- hydroxylated (111)-oriented MgO slab with 13.1 bridged OH groups per nm², O atom (bonded to Mo; accepting an H bond from O; one of 2 alike) of intact adsorbed MoO2Cl2, coverage 1.09 per nm²: r2SCAN+rVV10 (remark: a bond of the surface opens) oxygen–molybdenum bond length 1.70 Å, length of the hydrogen bond accepted from oxygen, measured between H and the acceptor 1.91 Å, height h above the top non-H atom of the adsorbate-free slab 2.4 Å